Computed values

β-NiB4O7 was studied in r²SCAN, where its a-axis length equals 10.85 Å, its cell parameter along the b axis equals 6.341 Å and its unit-cell parameter c equals 5.179 Å.
PtPd8Sn2 (001) [#71] (d_slab = 5.9 Å) was studied in LDA, where its work function φ equals 5.1 eV.
Neutral antisite Nb on the Te sublattice (site 2 of 3) in Nb4GaTe6Se2 [#44] (26-atom cell, chemical potentials of the pure elements) was studied in optB88-vdW (remark: doubtful: it includes the strain energy of another functional's geometry), where its ΔE_f equals 2.9 eV.
Within mBEEF, CaMgAg4In2 [C2/m] is found to have a DOS within ~0.4 eV of E_F of 0.309 states/eV per atom.
Within r²SCAN, neutral antisite vanadium on the Cr sublattice in V2CrMn [#225] (32 atoms/cell) is found to have a DOS within ~0.4 eV of E_F of 0.659 states/eV per atom.
Within HSE06, a Mn substitutional on Au in A15 Ta3Au [#223] (1/8 substitution) is found to have a DOS within ~0.4 eV of E_F of 0.799 states/eV per atom.
Within PBEsol, an I substitutional on Se (next to 4 Cd) in Cd3Hg3S4Se2 [#156] (1/6 substitution) is found to have a calculated E_gap (HOMO-LUMO) of 0.000 eV.
Within optB86b-vdW, Ta6Ir5Ru3Al2 [#107] is found to have a DOS within ~0.4 eV of E_F of 0.707 states/eV per atom.
A neutral Ti-on-Au antisite in Ti3Ru2Au [P4/mmm] (24-atom cell, from the pure elements) was studied in PBEsol, where its ΔE_f equals 0.5 eV.
MgCd2ZnS4 (11-20) [#160] (d_slab = 8.0 Å) was studied in SevenNet-l3i5+D3(BJ) (machine-learned potential), where its surface energy equals 0.6 J/m².
Within HSE06, half-Heusler HfPtPb [F-43m] is found to have a calculated E_g (direct) of 1.454 eV and a hole effective mass (harmonic mean over directions) of 0.264 mₑ.
Neutral He in an interstitial position in LaAg2O4 [#88] (28-atom cell, chemical potentials of the pure elements) was studied in r²SCAN, where its ΔE_f equals 2.1 eV.
The (010) surface of CdZnS2 [Pmc21] (20.6 Å film) was studied in PBEsol, where its valence band maximum below the vacuum level equals 5.9 eV.
Within HSE06, Sr2Au4ZnAl3 [#115] is found to have a DOS within ~0.4 eV of E_F of 0.396 states/eV per atom.
Within PBEsol, UPS (100) [#129] (d_slab = 5.6 Å) is found to have a surface energy of 1.5 J/m².
A Cr substitutional on Au in AuIn2 [#225] (1/8 substitution) was studied in MS1, where its DOS within ~0.4 eV of E_F equals 0.345 states/eV per atom, its electron spin polarization in an energy window around E_F equals -6.40 %, its total magnetic moment per cell equals 4.442 μ_B and its max. atomic spin moment m_s equals 3.791 μ_B.
Within r²SCAN+D3(BJ), a Bi substitutional on Te (site 1 of 3) in ordered Hg0.2Zn0.8Te [#119] (1/25 substitution) is found to have a calculated largest energy gap near the Fermi level of 1.012 eV and a calculated E_gap (HOMO-LUMO) of 0.000 eV.
Within LDA, a neutral Sn vacancy (site 2 of 2) in MgPbSn4Se6 [P2/m] (24-atom cell) is found to have a calculated E_gap (HOMO-LUMO) of 0.000 eV.
CsAgCl2 (100) [#129] (d_slab = 12.4 Å) was studied in HSE06, where its calculated band gap equals 3.7 eV. In the lab, CsAgCl2 (Cmcm) shows an optical gap of 4.38 eV (powder, indirect, microcrystals grown with NaCl additive (Na/Ag = 0.5), Tauc plot).
Sr7PbO8 [#225] was studied in r²SCAN+rVV10, where its conduction-band effective mass equals 0.60 mₑ.
Within r²SCAN, Y3Sb2Se (11-20) [#164] (d_slab = 4.2 Å) is found to have a DOS within ~0.2 eV of E_F of 0.533 states/eV per atom.
Within r²SCAN, an As substitutional on Se in Li3TaSSe3 [#160] (1/12 substitution) is found to have a calculated largest energy gap near the Fermi level of 1.799 eV and a calculated E_gap (HOMO-LUMO) of 0.628 eV.
Within TM, a neutral missing O atom (site 1 of 3) in Sc5CO5 [#12] (33-atom cell, chemical potentials of the pure elements) (remark: doubtful: it includes the strain energy of another functional's geometry) is found to have a ΔE_f of 7.0 eV.
CdPbAsSb [#8] was studied in PBEsol, where its volume per atom equals 32 Å³/atom.
ordered Cr3Sn0.5Si0.5 [#200] was studied in LDA (remark: doubtful: it includes the strain energy of another functional's geometry), where its ΔH_mix relative to Cr3Si (Pm-3n) and Cr3Sn (Pm-3n) equals 16.98 meV/atom.
Neutral antisite Nb on the W sublattice in Nb5WC3 [#156] (36 atoms/cell) was studied in r²SCAN, where its DOS within ~0.4 eV of E_F equals 0.394 states/eV per atom.
Within HSE06, a Li substitutional on Au in YAuGa6 [#123] (1/4 substitution) is found to have a DOS within ~0.4 eV of E_F of 0.215 states/eV per atom.
Within HISS, the (100) surface of MgBeSn2As4 [I-4] (5.8 Å film) is found to have a valence band maximum below the vacuum level of 5.2 eV.
A Hf substitutional on Nb in fergusonite yttrium niobate [#15] (1/4 substitution) was studied in MACE-MPA-0 (machine-learned potential), where its energy of substitution equals -0.7 eV.
Within PBEsol, Pb2Cd2S3Te [#8] is found to have an aggregate shear-wave velocity V_S of 1.601 km s⁻¹ and a Debye characteristic temperature from elastic data of 183.9 K.
Within optB88-vdW, WC-type tantalum nitride (11-20) (d_slab = 8.8 Å) is found to have a work function φ of 4.7 eV. Experiment gives TaN (phase not stated) a work function of 4.3 eV (film, approximate, gate metal).
Within r²SCAN, a Ni substitutional on Pd in L21 ScPd2In (1/16 substitution) is found to have an energy of substitution of 1.0 eV.